Simulation summary

According to r2SCAN on r2SCAN+rVV10 geometries, an unsupported ultrathin film of rutile-phase SnO2 (P42/mnm) consisting of 6 cation planes parallel to (110) (2×1 cell, bare, 1 Ge_Sn per 43 Å² cell, dopants in the second cation layer) (remark: not checked against measurements) has a solution energy (taking up rutile GeO2 and giving off rutile SnO2) of 0.476 eV per Ge and an E_vac offset change vs. undoped film (dopant-side face − far face) of 0.08 eV. At the LDA on r2SCAN+rVV10 geometries level, a free-standing (111) film of 6 cation layers cut from monoclinic (P21/c) Hf0.5Zr0.5O2 (Hf and Zr in alternate planes, bare, doped with 1 Ge for Hf per 49 Å² cell, dopants in the outermost cation layer) (remark: not checked against measurements; includes a lasting rearrangement of the host) shows a dopant solution energy (source: rutile GeO2, sink: monoclinic HfO2) of 0.181 eV per Ge and an E_vac offset change vs. undoped film (dopant-side face − far face) of 0.37 eV. According to LDA on r2SCAN+rVV10 geometries, a free-standing (101) film of 6 cation layers cut from tetragonal (P42/nmc) ZrO2 (indexed on a 3.6 × 3.6 × 5.2 Å cell, with 2 H2O taken up on each face, doped with 1 Ge for Zr per 45 Å² cell, dopants in the second cation layer) (remark: not checked against measurements) has a dopant solution energy (source: rutile GeO2, sink: monoclinic ZrO2) of -0.336 eV per Ge.